First-principles data

Task: estimate the DFT-PBEsol result for the Pb_Ga defect (site 4 of 4) in monoclinic In2Ga4P5Sb (space group #8) (site fraction 1/12).
Answer: substitution energy 1.79 eV